Calculated properties

According to rev-vdW-DF2//r2SCAN+rVV10, the etch step (*O)3SiCl + HF(g) + NH3(g) → (*O)2SiClF + *OH + NH3(g) (HF breaking the Si-O back bond, with NH3 as the proton's relay) on Cl-terminated α-cristobalite SiO2(101) (4.9 Cl nm⁻²) (periodic slab with a lateral area of 1.63 nm²) (remark: r2SCAN+rVV10 missed its lab check on barriers) has a forward barrier from the adsorbed state of 0.66 eV, a saddle-point energy relative to the separated-reactant asymptote of -0.28 eV and an activation energy of the reverse reaction starting from the adsorbed products of 0.15 eV.